At the vdW-DF2 level, Cs$_{2}$F$_{6}$Ti [Fm-3m] shows a computed smallest direct gap of 4.694 eV.

At the MACE-MPA-0 (machine-learned potential) level, B$_{4}$Ni [R-3m] shows a volume of 7.4 Å³ per atom.

At the DFT (PBEsol) level, ordered CdS$_{0.5}$Se$_{0.5}$ [P6$_{3}$mc] shows a volume of 26.4 Å³ per atom.

At the SOGGA level, MgSbSr [I4/mmm] (at 2 GPa) shows a volume of 27.4 Å³ per atom.